DFT results

Crystal	Space group	System	Functional	ΔH_sol(Y on Nb site) [eV]	Enthalpy of solution of Y substituting for Nb at the solubility limit [eV]	Misfit volume of substitutional yttrium on the niobium sublattice [Å³]	Solute–vacancy binding energy of Y substituting for Nb [eV]
beta-diniobium nitride	-	dilute-limit Y incorporation	r2SCAN	0.04	1.28	6.7	-0.05
rock-salt NbC	Fm-3m	dilute Y solute	r2SCAN	-0.62	0.62	6.9	0.20